DFT results

PBEsol run on La₃TiO in #221, (111) surface finished: surface energy σ = 1.07 J/m^2
r2SCAN+rVV10 run on TiAsTe in Immm, (010) surface finished: surface energy σ = 0.73 J/m^2
r2SCAN run on Fe₆Co in #166, (011̄2) surface finished: surface energy σ = 2.64 J/m^2
r2SCAN run on Fe₂TiO₅ in #15, (101̄) surface finished: surface energy σ = 0.96 J/m^2
r2SCAN run on Mg6Ni16Ge7 in Fm-3m, (100) surface, no spin finished: surface energy σ = 1.77 J/m^2
r2SCAN run on Ba4Zn3Ga5 in P-6m2, (10-14) surface finished: surface energy σ = 0.62 J/m^2
r2SCAN run on Bi₂TiO₅ in #36, (110) surface finished: surface energy σ = 0.77 J/m^2
r2SCAN run on Ti4Al in Imma, (012) surface finished: surface energy σ = 1.94 J/m^2
r2SCAN+rVV10 run on ScTe₂ in #71, (011) surface finished: surface energy σ = 0.38 J/m^2
r2SCAN run on double perovskite Ba₂InTaO₆, (311) surface finished: surface energy σ = 1.32 J/m^2
r2SCAN run on MgBe₂Se₃ in #9, (010) surface finished: surface energy σ = 0.52 J/m^2
r2SCAN+rVV10 run on ZrW4O12 in P21/c, (013) surface finished: surface energy σ = 1.17 J/m^2
r2SCAN run on TlNbTeO₆ in #46, (100) surface finished: surface energy σ = 1.00 J/m^2
r2SCAN+rVV10 run on RbAlF4 in P4/mbm, (001) surface (remark: may be polar) finished: surface energy σ = 2.58 J/m^2
r2SCAN run on Nd₃N₂ in #164, (101̄1) surface finished: surface energy σ = 0.97 J/m^2
r2SCAN run on RhPdB in #43, (311) surface finished: surface energy σ = 2.02 J/m^2
r2SCAN run on CaSn₂O₅ in #55, (211) surface finished: surface energy σ = 1.17 J/m^2
r2SCAN run on TaCoB₂ in #62, (410) surface, spin polarization neglected finished: surface energy σ = 3.27 J/m^2
r2SCAN+U run on CuP₃O₉ in #19, (021) surface finished: surface energy σ = 0.45 J/m^2
PBEsol run on β-Nb₂N, (101̄0) surface finished: surface energy σ = 3.05 J/m^2
r2SCAN run on LaMg₂Ni₉ in #166, (011̄5) surface finished: surface energy σ = 1.78 J/m^2
r2SCAN run on Mg2InSbO6 in R3, (10-14) surface (remark: may be polar) finished: surface energy σ = 1.67 J/m^2
r2SCAN run on SnGeO₄ in #82, (101) surface (remark: may be polar) finished: surface energy σ = 1.42 J/m^2
PBEsol run on chalcopyrite ZnGeSb₂ in #122, (213) surface finished: surface energy σ = 0.62 J/m^2